Within HSE06, double perovskite ReBa2LiO6 is found to have a theoretical minimum direct band gap of 3.30 eV. Within r²SCAN+rVV10, ordered Li2Hg0.5Cd1.5S3 in P42cm, #101 is found to have an E_form of -0.98 eV/atom. Hf2OsAl3 in P63/mmc was studied in r2SCAN, where its shear modulus equals 106 GPa and its elastic modulus equals 262 GPa. Within r²SCAN+rVV10, against HSE06's band edges, interstitial H in BC2N in R3m is found to have a position of the defect's donor level below E_CBM of 1.69 eV, an acceptor level above the VBM of 3.33 eV, a depth of the defect's deepest level from the nearer band edge of 1.69 eV and a defect formation energy of interstitial hydrogen in the +1 charge state for E_F at the top of the valence band of 2.58 eV. ordered Ba0.5Sr4Ca0.5Be2TiN6 in P4/nmm, #129 was studied in r2SCAN, where its cell volume per atom equals 16.6 Å³ per atom. Within r2SCAN, TiPbKCsO4 in R3, #146 is found to have a cell volume per atom of 22.1 Å³ per atom. pyrochlore Hf2Ho2O7 was studied in r2SCAN, where its hole self-trapping energy equals 0.60 eV and its self-trapped hole level depth equals 1.86 eV. Within GW (G₀W₀@r²SCAN), ordered CdTe0.5S0.5 in R3m, #160 (start: r²SCAN) is found to have a theoretical energy band gap of 1.16 eV.